{"compound": "reduced-density amorphous InGaZnO₄ (ρ = 5.53 g cm⁻³)", "system": "In atom (bonded to 5 O at 2.07 to 2.20 Å), defect-free, quenched sample 8", "method": "LAK on r²SCAN geometries", "remark": "such values missed their lab check, which had only other elements; a learned potential made the glass", "¹¹⁵In quadrupole coupling C_Q (eQV_zz/h) [MHz]": 45}